At the HSE06 level, Cu1 K4 O2 S1 Tl1 (P4/mmm) (remark: without LO-TO splitting) shows a maximum zone-center phonon frequency (no LO-TO splitting) of 605 1/cm.